DFT results

At the LAK with a full core hole on r²SCAN geometries level, an O atom (neighbours Zn at 1.98 Å (which has 4 O), In at 2.08 Å (5 O), In at 2.12 Å (5 O)) in amorphous In-Ga-Zn oxide (In:Ga:Zn = 5:1:3) (defect-free, quenched sample 4, 1 eV broadening, energy scale calibrated to ZnO's measured peak) (remark: not checked against measurements; a learned potential made the glass) shows an O K-edge XAS peak cross-section (1st of 4 peaks) of 0.88 Mb, an O K-edge absorption cross section at the 2nd of 4 peaks of 0.82 Mb, an O K-edge NEXAFS cross section at the 3rd of 4 maxima of 0.63 Mb and an O K-edge XAS peak cross-section (peak 4 of 4) of 0.40 Mb. According to ωB97M-V//ωB97X-D3(BJ), the gas-phase dissociation LaCp2⁻ → LaCp⁻ + Cp (remark: not checked against measurements; a ground state's spin is unsure; spin-contaminated) has a dissociation energy D_0 of 4.08 eV. According to r²SCAN+rVV10, COS on α-cristobalite SiO2(101) with 4.9 single silanols per nm² (coverage 0.61 per nm², intact) has a surface deformation energy of 0.03 eV, an E_def(adsorbate) of 0.00 eV, an interaction energy between the distorted adsorbate and distorted surface of -0.36 eV, a ΔE_c,nl on adsorption (nonlocal dispersion term) of -0.16 eV, a ΔZPE of adsorption of 0.02 eV and a harmonic wavenumber of the highest-frequency adsorbate mode of 2080 cm⁻¹. At the PBEsol on r²SCAN+rVV10 geometries level, an isolated slab with 5 metal-atom layers built from bulk non-polar Pbcn Hf0.5Zr0.5O2 in the (111) orientation (indexed on a 4.9 × 5.7 × 5.2 Å cell, Hf and Zr in alternate planes, with 2 H2O taken up on each face per 48 Å² cell) (remark: not checked against measurements; sensitive to the arrangement of H) shows an absolute vacuum-level difference between the two surfaces of 0.16 eV. According to LAK with a full core hole on r²SCAN geometries, an O atom (neighbours In at 2.13 Å (which has 6 O), Ga at 2.13 Å (5 O), In at 2.16 Å (6 O), In at 2.17 Å (6 O)) in amorphous In-Ga-Zn oxide (In:Ga:Zn = 3:1:1) (defect-free, quenched sample 1, 1 eV broadening, energy scale calibrated to ZnO's measured peak) (remark: not checked against measurements; a learned potential made the glass) has an O K-edge XAS peak cross-section (1st of 3 peaks) of 0.94 Mb, an O K-edge absorption cross section at the 2nd of 3 peaks of 0.79 Mb and an O K-edge NEXAFS cross section at the 3rd of 3 maxima of 0.64 Mb. According to r²SCAN+rVV10, the reaction Ni(en)* + 2 Cl* → Ni vacancy + NiCl2(en)(g) (en = ethylenediamine) at a top Ni atom (originally bonded to 5 Cl) on (10-14) surface of NiCl2 (1.44 nm² cell) (remark: not checked against measurements) has a desorption energy of the etching product of 3.27 eV. At the r²SCAN+rVV10//rev-vdW-DF2 level, SiF2 adsorbed on Mo(110) precovered with 14.3 Si per nm² (1.12 nm² cell) (remark: the same calculation in rev-vdW-DF2 missed its lab check on clean surfaces) shows an adsorption energy, with more negative values meaning stronger binding of -2.12 eV and a shift in adsorption energy vs. the clean surface (positive if weaker) of 0.77 eV. At the r²SCAN+rVV10 level, a surface Ir atom (bonded to 9 Ir, and to C of the adsorbate; 0.1 Å above the adsorbate-free surface's top heavy atom) beside intact adsorbed CF3COOH on pristine Ir(111) (coverage 0.98 per nm²) shows a shortest Ir–Ir bond of 2.72 angstrom, a largest bond length d(Ir–Ir) of 2.77 angstrom and a distance from surface Ir to the bonded C atom of the adsorbate of 2.10 angstrom.